| Formula | Space group | System | Method | 50th-percentile optical transition energy [eV] | Energy relative to the unstrained structure [meV/atom] | Mean in-plane stress (negative in compression) [GPa] |
|---|---|---|---|---|---|---|
| ordered Si0.5Ge0.5 | P-4m2 | +1.5% (100) biaxial strain | r²SCAN-L | 3.668 | 5.722 | 2.919 |